First-principles data

Task: estimate the DFT (PBEsol) result for W-site Ru impurity at the edge dislocation (b = 1/2⟨111⟩) in W [Im-3m] (dislocation with b = 1/2⟨111⟩ lying along ⟨112⟩ in the (110) slip plane, defect–image distance 7.7 Å along the line).
Answer: distance from the dislocation core center to the most stable site 0.7 angstrom